Formula & System & Method & Remark & Result \\
\hline
O vacancy in the interface region of SiO$_{2}$ on Si(001), model 3 & 0.4 Å from interface 1 in a-SiO$_{2}$, coordinated by 2 Si & HSE06 hybrid DFT & one site in one model & spin-only total magnetic moment of the supercell, charge state 0 0.00 μ_B; closest Si–Si distance across the vacancy at charge 0 3.94 Å \\
one H2 molecule on free-standing graphene with a divacancy whose 4 rim atoms each carry one H & dissociative adsorption, chemisorbed & r²SCAN+rVV10 & one such state, which may not be the lowest & net spin moment 0.00 μ_B \\
an O vacancy with added H and F near the interface of amorphous Al2O3 on amorphous SiO2 & 0.6 Å into the amorphous Al2O3 from interface 1 & HSE06 hybrid DFT & one site in one model & spin-only total magnetic moment of the supercell, charge state +2 0.00 μ_B \\
interstitial hydrogen near the interfaces of a Hf$_{0.5}$Zr$_{0.5}$O$_{2}$/SiO$_{2}$ bilayer dielectric on Si(001) & interface 2, first SiO$_{2}$/Hf$_{0.5}$Zr$_{0.5}$O$_{2}$ contact, site 0.6 Å inside a-SiO$_{2}$, coordinated by 1 O at q = +1, by 1 Hf at q = -1 & HSE06 hybrid DFT & one site in one model; the H stays a proton, with its electrons on the stack's own atoms & spin-only total magnetic moment of the supercell, charge state 0 1 μ_B; shortest bond length of the H atom, to O, charge state 0 0.976 Å; intrinsic atomic orbital charge, H atom, q = 0 0.41 e; largest Hirshfeld-projected spin on any one atom, an Zr atom, charge state 0 0.51 μ_B \\
interstitial H near the interface of Si2N2O on Si(001) & 1.3 Å into the Si from interface 2, bonded to 2 Si at charge +1, bonded to 1 Si at charge -1 & HSE06 hybrid DFT & one site in one model & spin-only total magnetic moment of the supercell, charge state +1 0.00 μ_B; shortest bond length of the H atom, to Si, charge state +1 1.584 Å; intrinsic atomic orbital charge, H atom, q = +1 -0.16 e \\
Zn_Si near the a-SiO$_{2}$/a-InGaZnO$_{4}$ interface & 1.1 Å from interface 1 in a-SiO$_{2}$, coordinated by 4 O & HSE06 hybrid DFT & one site in one model & spin-only total magnetic moment of the supercell, charge state +1 1 μ_B; shortest bond length of the Zn atom, to O, charge state +1 1.791 Å; intrinsic atomic orbital charge, Zn atom, q = +1 1.49 e; largest Hirshfeld-projected spin on any one atom, an O atom, charge state +1 0.62 μ_B \\
complex of one sulfur vacancy and 2 fluorine atoms near the interface of amorphous Al$_{2}$O$_{3}$ on single-layer MoS$_{2}$ & d = 1.5 Å from interface 1 into ML MoS$_{2}$ & HSE06+D3(BJ) & one site in one model; its depth differs with its charge & spin-only total magnetic moment of the supercell, charge state -2 0.00 μ_B \\
missing Si atom near the interface of pseudomorphic Si on Si$_{0.75}$Ge$_{0.25}$(001) & 7.4 Å into Si from interface 1, 4-fold Si-coordinated site & HSE06 hybrid DFT & one site in one model & spin-only total magnetic moment of the supercell, charge state -2 0.00 μ_B; closest Si–Si distance across the vacancy at charge -2 2.64 Å \\